Computed values

| formula | space group | functional | static dielectric constant κ |
|---|---|---|---|
| MgMnO(PO4) | #9 | r2SCAN+U and HSE06 | 9.3 |
| BiBO3 | #14 | r2SCAN | 17.2 |
| NbP2Se6 | #1 | r2SCAN+rVV10 and HSE06 | 13.0 |
| Ge3P4 | #215 | r2SCAN | 15.6 |
| alpha-AgCuPO4 | - | r2SCAN and HSE06 | 9.4 |
| SrCoOSe | P63mc | r2SCAN and HSE06 | 9.0 |
| Sr2InIrO6 | #12 | PBEsol+U | 21.7 |
| cubic CsCdCl3 | #221 | r2SCAN and r2SCAN+rVV10 | 9.3 |
| EuCuSF | #129 | r2SCAN and HSE06 | 13.2 |
| Ba3CrZr2O9 | #12 | r2SCAN+U and HSE06 | 60.2 |
| Sn(BF4)F | #9 | r2SCAN and r2SCAN+rVV10 | 11.0 |
| indium beta-alumina (InAl11O17) | - | r2SCAN | 14.5 |
| Ca4TbO(BO3)3 | Cm | r2SCAN | 10.2 |
| CdIn4P4Se | #160 | r2SCAN and r2SCAN+rVV10 | 12.2 |
| Ba2ZnSe2F2 | #115 | r2SCAN | 11.7 |
| K3TaSe4 | Pnma | r2SCAN and r2SCAN+rVV10 | 8.0 |
| α-Pb3O2(SO4) | - | r2SCAN and r2SCAN+rVV10 | 19.5 |
| Gd2HfO5 | #63 | r2SCAN and HSE06 | 12.1 |
| KB3SeO7 | P21/c | r2SCAN | 4.3 |
| Cs2Mg(H2P2O7)2·2H2O | #2 | r2SCAN | 5.5 |
| SrMnN2 | P21/c | r2SCAN+U and HSE06 | 20.1 |
| Ca4PtO6 | R-3c | r2SCAN | 15.1 |
| Ba6Fe8S15 | #87 | r2SCAN and PBEsol+U | 27.3 |
| Ba2VO4 | P21/c | r2SCAN+U and HSE06 | 17.7 |